Calculated properties

ferroelectric o-phase (Pca21) HfO2 (001) layer between two grounded Ti-terminated TiC (111) contacts, 8 cation planes thick, rock-salt TiC strained to fit the film, abrupt single-domain model, polarization counted from cubic fluorite / RPBE on r2SCAN+rVV10 geometries (remark: the same calculation in r2SCAN+rVV10 missed its lab check; includes any change in the interface's bonding) / change in the interfacial barrier EC − EF on ferroelectric switching (P away from minus toward the electrode) 0.50 eV
Hf0.5Zr0.5O2 (monoclinic, P21/c), clamped to the polar phase's (011) plane at -3% biaxial strain, in its own lowest orientation, one quasi-random Hf16Zr16O64 cell / r2SCAN+rVV10 / average bond length lav of Hf 2.124 angstrom